First-principles data

| Crystal | Space group | Case | Theory | Remark | Defect formation enthalpy ΔH_f [eV] |
|---|---|---|---|---|---|
| CmPd3 | Pm-3m | neutral Cm-site vacancy, curium-rich environment, 32 atoms per supercell | DFT (PBEsol) | doubtful | 5.81 |
| In8PAs7 | Pm | neutral As vacancy (site 5 of 7), 32-atom cell, from the pure elements | DFT (PBEsol) | - | 2.24 |
| Hf6NbSn2 | P31m | neutral hafnium-site vacancy (11-fold site), 27 atoms per supercell, pure elements as reference | r2SCAN meta-GGA | - | 3.08 |
| Hf3S4Te2 | P3m1 | neutral hafnium-site vacancy (site 3 of 3), 36 atoms per supercell, pure elements as reference | r2SCAN+D3(BJ) | doubtful: the cell, or its vacuum, may be too small for this result | 4.90 |
| Sn2Sr3Zn2 | Immm | neutral interstitial tin, 35 atoms per supercell, pure elements as reference | r2SCAN+SOC | - | 0.39 |
| barium aluminum sulfide | P4/nbm | neutral interstitial aluminum, 28 atoms per supercell, pure elements as reference | HSE06 hybrid DFT | - | 2.89 |
| Ca4Au5Si3 | Cm | neutral Si vacancy (site 1 of 3), 36-atom cell, from the pure elements | PET-OMAD-S (machine-learned potential) | - | 1.52 |
| Al2AuCu3 | C2/c | neutral aluminum-site vacancy, 48 atoms per supercell, pure elements as reference | DFT (PBEsol) | - | 1.57 |
| Zr4C2SiSn | P-6m2 | neutral C vacancy, 32-atom cell, from the pure elements | DFT (PBEsol) | - | 3.08 |
| La6O12Zr | R-3 | neutral interstitial oxygen, 38 atoms per supercell, pure elements as reference | DFT (PBEsol) | - | 0.08 |
| AlF7MgNa2 weberite | - | neutral fluorine-site vacancy (next to 1 Al), 44 atoms per supercell, pure elements as reference | r2SCAN+D4 | - | 7.09 |
| Ge2MoSi4W2 | I4mm | neutral antisite tungsten on the germanium sublattice (next to 4 Mo, 5 Si and 1 W), 36 atoms per supercell, pure elements as reference | r2SCAN+SOC | doubtful: it includes the strain energy of another functional's geometry | 2.91 |